DFT results

Y on Ti's site in amorphous TiB2, mean over sites by PBEsol on r²SCAN geometries (remark: not checked against measurements; a learned potential made the glass; sites were chosen for an easy hop of the host's atom) -> defect-pair binding energy with a neighbouring V_Ti (positive: attractive, negative: repulsive) 0.61 eV, vacancy-assisted diffusion activation energy measured from the Ti self-diffusion value (difference of migration barriers, less the binding to the vacancy) -1.38 eV
Al atom occupying an Ti site in amorphous Ti42C17N41, site-averaged by RPBE on r²SCAN geometries (remark: not checked against measurements; a learned potential made the glass; only 2 sites gave a value; sites were chosen for an easy hop of the host's atom) -> defect-pair binding energy with a neighbouring V_Ti (positive: attractive, negative: repulsive) 0.18 eV, vacancy-assisted diffusion activation energy measured from the Ti self-diffusion value (difference of migration barriers, less the binding to the vacancy) -0.64 eV
Cu atom occupying an Ti site in amorphous Ti42C17N41, site-averaged by r2SCAN meta-GGA (remark: not checked against measurements; a learned potential made the glass; some hops differ from the host atom's; only 2 sites gave a value; sites were chosen for an easy hop of the host's atom) -> defect-pair binding energy with a neighbouring V_Ti (positive: attractive, negative: repulsive) 0.28 eV
Re atom occupying an Ti site in amorphous Ti42Si8N50, site-averaged by PBEsol on r²SCAN geometries (remark: not checked against measurements; a learned potential made the glass; sites were chosen for an easy hop of the host's atom) -> defect-pair binding energy with a neighbouring V_Ti (positive: attractive, negative: repulsive) 0.31 eV